Computed values

r²SCAN gives Rb3Tl3HgF8 (R-3m) an electrons per atom (filled shells, Hg 5d) of 9.9, a band centre from the valence band top (filled shells, Hg 5d) of -4.19 eV, an electrons per atom (filled shells, F 2p) of 5.7 and a band centre from the valence band top (filled shells, F 2p) of -2.13 eV.
r2SCAN+U predicts that SrYFe<sub>2</sub>O<sub>6</sub> (Pmn2<sub>1</sub>, No. 31) has a field gradient Vzz (Sr) of 4.28 ×10²¹ V/m², a field gradient's asymmetry (Sr) of 1, a quadrupole coupling size (Sr) of 31.6 MHz, a highest NQR line (Sr) of 4.81 MHz, a field gradient Vzz (Y) of -5.90 ×10²¹ V/m² and a field gradient's asymmetry (Y) of 0.19.